{"compound": "scandium tin arsenide Sc2SnAs", "space_group": "R-3m", "method": "r²SCAN", "remark": "doubtful", "Drude plasma energy (in the basal plane) [eV]": 4.129, "Drude plasma energy (along c) [eV]": 2.205, "resistivity times mean free path, ρλ (along c) [10⁻¹⁶ Ω m²]": 46.35}
{"compound": "iodine monobromide", "space_group": "P21/c", "method": "MACE-MPA-0+D3(BJ) (machine-learned potential)", "volume [Å³/atom]": 39.2}
{"compound": "intermetallic BaSrBi10", "space_group": "C2/m", "system": "+6.75% shear deformation between [010] and [100]", "method": "HSE06", "remark": "doubtful", "energy relative to the unstrained cell [meV/atom]": 4.901}
{"compound": "Fe2CoNiPd4P4", "space_group": "I-42m", "system": "+4.5% shear deformation between [100] and [001]", "method": "PBEsol", "lowest optical phonon at the zone centre (negative if imaginary) [cm⁻¹]": 67.38}
{"compound": "RbLuIn2I6", "space_group": "R3", "method": "PBEsol", "remark": "without LO-TO splitting", "highest zone-center phonon [cm-1]": 125}
{"compound": "Sr3Lu2O5Te", "space_group": "P4/mmm", "method": "SevenNet-l3i5 (machine-learned potential)", "volume [Å³/atom]": 19.1}
{"compound": "LaInAl3", "space_group": "I4mm", "method": "r²SCAN", "formation energy [eV/atom]": -0.36}
{"compound": "Cd2ZnSeTe2", "space_group": "Cm", "method": "PBEsol", "volume [Å³/atom]": 29.9}
{"compound": "Al6P2As3Sb", "space_group": "P-4m2", "method": "PBEsol", "remark": "doubtful", "mean electronic relative permittivity": 9.586, "long-wavelength refractive index (mean over directions)": 3.096}
{"compound": "Hg2MnZnS2Se2", "space_group": "P1", "system": "(001) biaxial strain, ε = -1.5%", "method": "r²SCAN", "highest zone-centre vibration of the computed cell [cm⁻¹]": 295.4, "largest spin moment on one atom [μB]": 4.329, "energy relative to the unstrained cell [meV/atom]": 3.138, "mean in-plane stress, positive in tension [GPa]": -1.358}
{"compound": "intermetallic Ti4MoWAl6", "space_group": "C2/m", "method": "r²SCAN", "volume [Å³/atom]": 15.6}
{"compound": "sodium magnesium tin selenide Na2MgSnSe4", "space_group": "I-4", "system": "P = 1 GPa", "method": "LDA", "remark": "doubtful: it relaxed to a cell whose proportions differ from the given one's by over 8%", "volume [Å³/atom]": 26.1}
{"compound": "zirconium niobium nitride ZrNbN2", "space_group": "P4/mmm", "method": "r²SCAN", "remark": "without LO-TO splitting", "highest zone-center phonon [cm-1]": 516}
{"compound": "W3VCN", "space_group": "Imm2", "method": "PBEsol", "bulk modulus [GPa]": 325}
{"compound": "rubidium sodium mercury arsenide Rb2Na2HgAs2", "space_group": "R-3m", "method": "r²SCAN", "lowest optical phonon at the zone centre (negative if imaginary) [cm⁻¹]": 28.28}
{"compound": "TiAl3", "space_group": "Pm-3m", "system": "at 12 GPa", "method": "PBEsol", "lowest optical phonon at the zone centre (negative if imaginary) [cm⁻¹]": 300.5}